Computed values

Within rVV10, C6H12N2S4Sn (space group C2/c, no. 15) is found to have a cell volume per atom of 12.1 A^3/atom.